Calculations on substitutional K on the Ba site in Ba3P [P-31m] (1-in-18 replacement) with BLYP yield a density of states within about 0.4 eV of the Fermi energy of 0.724 states/eV per atom.
With LDA, we obtain for HfTi4N5 [Immm] a density of states within about 0.4 eV of the Fermi energy of 0.402 states/eV per atom.
With GGA-PBE, we obtain for a neutral Si-site vacancy (next to 1 Mo, 3 Nb, 5 Si and 1 W) in NbWMoSi6 [Fmm2] (supercell of 27 atoms) a density of states within about 0.4 eV of the Fermi energy of 0.379 states/eV per atom.
Calculations on Si5C3 [P3m1] with GGA-PBEsol yield a density of states within about 0.4 eV of the Fermi energy of 0.180 states/eV per atom.